Simulation summary

[RPBE//r2SCAN+rVV10] diamond(100)-(2×1), with one H on each dimer atom, after replacing 11.9 H per nm² by Br, reaction H(surface) + HBr(g) → Br(surface) + H2(g), 1.01 nm² slab cell (remark: r2SCAN+rVV10 missed its lab check on metals; a rebuilt layer, which a real surface needn't reach): integral reaction energy at this coverage, averaged from zero coverage = 1.89 eV, mean ΔE_rxn from 7.9 nm⁻² up to this coverage = 3.07 eV